Computed values

DFT-r2SCAN gives Ta2Cr3Mn in R-3m a largest spin moment within a sphere of 2.32 μB.
DFT-r2SCAN predicts that MnCu4Zn in C2/m has a largest spin moment within a sphere of 3.80 μB.
DFT-r2SCAN gives Ca3MnSc3Se8 in R-3m a largest spin moment within a sphere of 4.44 μB.
DFT-r2SCAN gives VCoGa in P6_3/mmc a largest spin moment within a sphere of 0.62 μB.
DFT-r2SCAN gives TiFeCoGe in F-43m a largest spin moment within a sphere of 1.45 μB.
DFT-r2SCAN predicts that W5MnIr6 in Immm has a largest spin moment within a sphere of 3.41 μB.
When Fe5Si3 (D8_8 (Mn5Si3 type), P63/mcm) is measured, the ordered moment is 1.55 μB (for Fe, 0 K, 6g site). DFT-r2SCAN gives Fe5Si3 in Cmmm a largest spin moment within a sphere of 2.87 μB.
DFT-r2SCAN gives Ti6Pd5Pt in Immm a largest spin moment within a sphere of 0.64 μB and a best other order less best altermagnet of -19 meV per magnetic atom.
DFT-r2SCAN gives PdPuS2 in P2_1/c a largest spin moment within a sphere of 4.50 μB and a best other order less best altermagnet of -28 meV per magnetic atom.
DFT-r2SCAN predicts that CoIr2 in Pnma has a largest spin moment within a sphere of 1.93 μB and a best other order less best altermagnet of -17 meV per magnetic atom.
r2SCAN+rVV10 predicts that MnMoS4 in P-6m2 has a largest spin moment within a sphere of 2.73 μB.
DFT-r2SCAN gives MgCrPt6 in P4/mmm a largest spin moment within a sphere of 3.08 μB.
r2SCAN+rVV10 gives Na2BaU2S7 in I4/mmm a largest spin moment within a sphere of 1.17 μB.
r2SCAN+U gives SrFe3(CO3)4 in R3 a largest spin moment within a sphere of 3.46 μB.
DFT-r2SCAN predicts that Ti3Bi in Cmcm has a largest spin moment within a sphere of 0.86 μB.
DFT-r2SCAN predicts that Y3WAl3Ge2 in P-62m has a largest spin moment within a sphere of 0.96 μB.
r2SCAN+U predicts that Cr3B7O13F in F-43c has a largest spin moment within a sphere of 3.15 μB, a mean spin splitting in the top 1 eV of filled states of 0.001 eV and a mean spin splitting in the bottom 1 eV of empty states of 0.00 eV.
DFT-r2SCAN predicts that Ca3EuTi4O12 in Pm has a largest spin moment within a sphere of 6.45 μB.
r2SCAN+U predicts that Ti2VO3(PO4) in P1 has a largest spin moment within a sphere of 2.16 μB.
r2SCAN+rVV10 gives Cs2Ag2PaTe4 in C222 a largest spin moment within a sphere of 0.87 μB.
r2SCAN+U gives CaNiP2O7 in P2_1/c a largest spin moment within a sphere of 1.75 μB, a mean spin splitting in the top 1 eV of filled states of 0.014 eV and a mean spin splitting in the bottom 1 eV of empty states of 0.002 eV.
DFT-r2SCAN predicts that ZnIrTaO6 in P4_2nm has a largest spin moment within a sphere of 0.75 μB and a best other order less best altermagnet of -30 meV per magnetic atom.
r2SCAN+U+rVV10 predicts that RbTlFe2Br8 in P-1 has a largest spin moment within a sphere of 3.89 μB.
DFT-r2SCAN gives Sc2Mg3Fe2 in Cmmm a largest spin moment within a sphere of 2.45 μB.